First-principles data

Crystal	Symmetry	Functional	Electron effective mass for density of states calculations [m_0]	Effective conduction band density of states (300 K) [cm^-3]	CB1–CB2 separation [eV]	Effective mass of a hole (m*_h) [m_0]	m*_DOS,h [m_0]	N_V (300 K) [cm^-3]
KCe2N3	#194	DFT (r2SCAN)	28	3.7e+21	0.00	1.3	5.2	3e+20